Calculated properties

Compound	Space group	Case	experiment	Functional	Result
CoFe2Se4	C2/m	-	-	DFT (r2SCAN)	density 5.89 g/cm³; cohesive energy 3.75 eV/atom; states at Fermi level 0.24 per eV per atom
Pb₂MnSiO₆	#15	-	-	r²SCAN+U	density 7.07 g/cm³; energy above competing phases 107 meV/atom
TlPS₃	#71	-	-	r²SCAN+rVV10	density 4.54 g/cm³; energy above competing phases -47 meV/atom; cohesive energy 3.44 eV/atom
L12 TiZn3	Pm-3m	no spin	-	DFT (r2SCAN)	density 6.95 g/cm³; cohesive energy 2.49 eV/atom; states at Fermi level 0.74 per eV per atom
TiCrP	#189	-	-	DFT-PBE	density 5.66 g/cm³; energy above competing phases -151 meV/atom; cohesive energy 5.26 eV/atom; states at Fermi level 0.58 per eV per atom
Fe₃Si	#194	-	Fe3Si (cubic, Fm-3m): density = 7.23 g/cm³	DFT (r2SCAN)	density 7.09 g/cm³; energy above competing phases 46 meV/atom; cohesive energy 4.82 eV/atom; states at Fermi level 0.56 per eV per atom
YNi₂Ge₂	#139	-	-	DFT (r2SCAN)	density 7.34 g/cm³; energy above competing phases -54 meV/atom; cohesive energy 4.95 eV/atom; states at Fermi level 0.61 per eV per atom
Cs₄ICl₃	#123	-	-	r²SCAN+rVV10	density 4.28 g/cm³; energy above competing phases 17 meV/atom; cohesive energy 3.25 eV/atom